First-principles data

Compound  Symmetry  Case  Functional  Remark  Result
isolated neutral Ga–Ag atom pair  -  lowest state found, V(r)/(Z_1Z_2e²/4πε_0r)  scalar-relativistic r2SCAN  not checked against measurements  screening function at an interatomic distance of 0.7 Å 0.0222; screening function at an interatomic distance of 0.8 Å 0.0156; screening function at an interatomic distance of 0.9 Å 0.0110; screening function at an interatomic distance of 1 Å 0.00779; screening function at an interatomic distance of 1.1 Å 0.00539; screening function at an interatomic distance of 1.2 Å 0.00366
bare W(110)  -  (cyclopentadienyl)trimethoxohafnium adsorbed on a full inhibitor layer of (dimethylamino)trimethylsilane (bound by SiMe3(NMe2) → SiC5H14N* + ½ H2; 2.0 per nm²), 1.48 nm² cell  r2SCAN+rVV10  not checked against measurements  molecular adsorption energy (negative if bound) -0.70 eV
interstitial H in amorphous In-Ga-Zn oxide (In:Ga:Zn = 1:1:2)  -  162-atom sample no. 3, Fermi level at the conduction band minimum, against ½H2  HISS  a learned potential made the glass; not checked against measurements  site-minimum formation energy, charge +1 -0.48 eV; formation energy at the energetically preferred site for net charge -1, taking only the hydride form for the -1 state 0.54 eV
surface step CH3CCHCCH* + O* → CH2CCHCCH* + OH* on the (321) face of molybdenum  -  -  r2SCAN+rVV10//rev-vdW-DF2  not checked against measurements  ΔrE for separately adsorbed species 0.58 eV
amorphous Ga2O3  -  O atom (bonded to 4 Ga at 1.94 to 2.30 Å), quenched sample no. 1, free of defects  HSE06 on r2SCAN geometries  such values missed their lab check; a learned potential made the glass  NQCC C_Q for ¹⁷O -3.65 MHz
aqueous oxidation of the Si-Si bond of Si(OH)3-SiH2BH3⁻ (a cluster model of boron-doped silicon) by peracetic acid  -  3 additional explicit water molecules, 1 M etchant, single-step oxidation  ωB97M-V/SMD//B3LYP-D4  this method missed its lab check; the change with temperature is unreliable  ΔG‡ at 80 °C (maximum rise in G from the reactants or any prior minimum) 108.2 kJ mol⁻¹; decadic logarithm of the Eyring–Polanyi rate per bond in s⁻¹ at 80 °C with etchant at 1 mol dm⁻³ -3.1
the reaction SiF2I* → SiF2* + I* on Si/Ti-terminated C54-TiSi2(131) (axes a < b < c)  -  -  optB88-vdW//rev-vdW-DF2  the same calculation in rev-vdW-DF2 missed its lab check  Ea from the adsorbed reactant 0.02 eV
vacancy-compensated Sc-doped Pca2₁ ZrO2, Sc on 18.8% of cation sites and vacancies on 4.69% of O sites  -  fully relaxed, single Zr26Sc6O61 SQS  r2SCAN+rVV10  a more distorted form of the stress-free polar phase is lower  mean net Bader charge of Sc 2.11 e; mean net Bader charge of Zr 2.68 e; mean net Bader charge of O -1.35 e
bcc Mo(110)/bcc Mo(110) contact with an hcp Ti(0001) interlayer (7 atomic planes)  -  bottom-to-top order, commensurate at 15:14:15 surface unit cells, ≤0.9% strain, close-packed directions aligned  r2SCAN meta-GGA  this method missed its lab check; an idealized interface  work of adhesion between the titanium and the upper molybdenum 4.80 J/m²
LuAg2  I4/mmm  r2SCAN structure  HSE06 hybrid DFT  -  vF (Fermi-surface average) 9.35 ×10⁵ m/s
gaseous SiFI  -  name: fluoroiodosilylene  ωB97X-D3(BJ)  -  Si–F separation 1.608 Å; Si–I separation 2.456 Å; ∠F–Si–I 100 °
gaseous Ru(C4H6)(CO)3  -  name: (butadiene)tricarbonylruthenium  ωB97M-V//ωB97X-D3(BJ)  -  positive-ion energy change on relaxing from the neutral's geometry -0.75 eV